DFT results

r2SCAN+rVV10//rev-vdW-DF2 run on the reaction SiH3Cl* → SiH2Cl* + H* on Mo(111) (remark: not checked against measurements) finished: reaction energy relative to isolated adsorbed species, without coadsorbate interactions = -1.76 eV
RPBE//rev-vdW-DF2 run on elementary step CCHCHCCHCHCH₂CO* + O* → CCHCHCCHCHCHCO* + OH* on Rh(211) (remark: not checked against measurements) finished: reaction energy relative to isolated adsorbed species, without coadsorbate interactions = -0.17 eV
rev-vdW-DF2 run on reaction Ru(dmpd)2* + O* → Ru(CH3C(CH2)CHC(CH2)CH2)(dmpd)* + OH* on Ru(10-15), dmpd: 2,4-dimethylpentadienyl (remark: this method puts whole depositions too far uphill) finished: reaction energy relative to isolated adsorbed species, without coadsorbate interactions = -1.11 eV
r2SCAN+rVV10 run on amorphous SiO2 with 4.1 OH per nm², reaction [C11H19O2]* + Ru(tmm)(CO)3 → [C11H19O2]Ru(tmm)(CO)2* + CO (Ru(tmm)(CO)3 = tricarbonyl(trimethylenemethane)ruthenium) at a full inhibitor layer of 2,2,6,6-tetramethyl-3,5-heptanedione (enol) (bound by Hthd + OH* → C11H19O2* + H2O; 1.4 per nm²), 1.45 nm² cell (remark: not checked against measurements; one patch of a glass that a learned potential made; the reference layer relaxed to a lower form; the slab has a lower form) finished: reaction energy before product desorption, relative to the separated reactants = 1.43 eV, reaction energy between isolated reactants and isolated products = 1.43 eV
rev-vdW-DF2 run on reaction AlCpI* → Al(Cp)* + I* on Al-terminated γ-TiAl(110) (remark: this method puts whole depositions too far uphill) finished: reaction energy relative to isolated adsorbed species, without coadsorbate interactions = 0.10 eV
RPBE//r2SCAN+rVV10 run on Cu(111) with 4.6 F per nm² on its terrace, etch step *CuF + *F → CuF2(g) (the Cu is an adatom, and takes F from the terrace), 0.88 nm² cell (remark: not checked against measurements) finished: energy of reaction to the adsorbed products, desorption energy not included = -0.56 eV
r2SCAN+rVV10//rev-vdW-DF2 run on *CH₃N → *CH₂N + *H on the N/Ti-terminated TiN(100) facet (remark: not checked against measurements) finished: reaction energy relative to isolated adsorbed species, without coadsorbate interactions = 0.75 eV
r2SCAN+rVV10 run on amorphous HfO₂ film surface with an areal OH density of 6.7/nm², reaction Hf(NEtMe)4 → HfC12H32N4(H)* (in which the surface's O-H bond parts, with what it took from the surface in brackets; Hf(NEtMe)4 = tetrakis(ethylmethylamido)hafnium) at a full inhibitor layer of bis(dimethylamino)dimethylsilane (bound by SiMe2(NMe2)2 + H* → SiC4H12N* + C2H7N; 1.7 per nm²), less one molecule per cell,, 1.19 nm² surface unit cell (remark: not checked against measurements; a product has no bond to the surface, and might desorb; one patch of a glass that a learned potential made) finished: reaction energy before product desorption, relative to the separated reactants = -1.53 eV